Computed values

Crystal	Symmetry	Case	Theory	V/N [Å3/atom]
Mg3Zn5O8	P3m1	-	MACE-MPA-0+D3(BJ) (machine-learned potential)	12.0
K$_{2}$Li$_{3}$GaO$_{4}$	P2$_{1}$/c, monoclinic	-0.8% biaxial strain in the (001) plane	PET-OMat-S+D3(BJ) (machine-learned potential)	12.1
Sc$_{3}$AlN$_{4}$	Pm, monoclinic	+2% uniaxial strain along [100]	DFT (PBE)	12.9
Be2Zn3S4Se	R3m	+0.8% uniaxial strain along [11-20]	PET-MAD-S 1.6 (machine-learned potential)	18.1